DFT results

Crystal; Symmetry; Method; Volume per atom [Å³/atom]
RuNiAgAl2; I4mm; PET-OMat-S (machine-learned potential); 13.9
magnesium molybdenum phosphide (Mg3MoP4); Pmn2_1; DFT (PBEsol); 23.4